First-principles data

RPBE at r2SCAN's lattice gives the carbon–fluorine complex (C_O–F_O) in c-In₂O₃ (q = -1, point group C1) a mean distance from C to 4 In neighbours (for the defect's C) of 2.125 Å and a mean distance from F to 2 In neighbours (for the defect's F) of 2.225 Å.